We ran r2SCAN+rVV10 on Zn3GeP2Se2 (I-42d) and found that its total magnetic moment per atom is 0.00 μ_B/atom.
When Ti3B2C2 (R-3m) is calculated with r²SCAN, the ΔE_f is -1.03 eV/atom.
We ran r²SCAN on Mg6NbO8 (P2/c) and found that its total magnetic moment per atom is 0.00 μ_B/atom.
We ran r²SCAN on ordered Mg0.75Zn0.25TiO3 (R3) and found that its volumetric mass density is 4.23 g/cm³, its formation energy with respect to competing phases is 3 meV/atom and its cohesive energy of the solid is 6.07 eV/atom.